Computed values

Crystal & Space group & System & Theory & Remark & E_f [eV] \\
\hline
SrPdRhGe2 & P4/nmm & neutral missing Rh atom, 30-atom cell, from the pure elements & rev-vdW-DF2 & doubtful: it includes the strain energy of another functional's geometry & 2.0 \\
Hf3Ti2S2Se8 & P3m1 & neutral missing Ti atom (next to 6 Se), 45-atom cell, from the pure elements & rVV10 & - & 4.6 \\
Y8C3NS4 & R-3m & neutral missing S atom (site 2 of 2), 32-atom cell, from the pure elements & r2SCAN+SOC & - & 5.1 \\
TaFeCo4 & F-43m & neutral missing Ta atom, 24-atom cell, from the pure elements & GGA-PBEsol & - & 4.4 \\
La2PdZn & P21/m & neutral Zn vacancy, 32-atom cell, from the pure elements & r²SCAN & - & 0.9 \\
NbVO5 & P4/nmm & neutral vanadium self-interstitial, 28-atom cell, from the pure elements & r²SCAN & - & -1.4 \\
Ca6ZnAl & C2/m & neutral Zn self-interstitial, 32-atom cell, from the pure elements & GGA-PBEsol & - & 0.2 \\
CoPdSi & P4/nmm & neutral antisite Si on the Pd sublattice, 24-atom cell, from the pure elements & vdW-DF3-opt1 & - & 1.2 \\
ordered Ba0.75Ca0.25Te & P2/c & neutral Ba self-interstitial, 32-atom cell, from the pure elements & GGA-PBEsol & - & 1.3 \\
TaNbW2C3 & R3m & neutral missing Ta atom, 28-atom cell, from the pure elements & r2SCAN+SOC & doubtful: it includes the strain energy of another functional's geometry & 2.5 \\
WMoS3Se & Imm2 & neutral missing S atom (site 3 of 3), 24-atom cell, from the pure elements & SevenNet-0+D3(BJ) (machine-learned potential) & - & 3.3 \\
TiWB2 & Amm2 & neutral missing Ti atom, 28-atom cell, from the pure elements & HSE & doubtful: it includes the strain energy of another functional's geometry & 5.7 \\
ordered Zr0.5Ti1.5N & Amm2 & neutral missing Ti atom (site 2 of 2), 24-atom cell, from the pure elements & HSE & doubtful: it includes the strain energy of another functional's geometry & 4.2 \\
AuAg14Bi & Amm2 & neutral missing Ag atom (site 5 of 7), 32-atom cell, from the pure elements & r2SCAN+SOC & doubtful: it includes the strain energy of another functional's geometry & 0.9 \\
In3Al5PAs7 & Cm & neutral P self-interstitial, 48-atom cell, from the pure elements & GGA-PBEsol & - & 2.2 \\
Sr4Au2N & I4/mmm & neutral missing N atom, 35-atom cell, from the pure elements & r²SCAN & - & 1.5 \\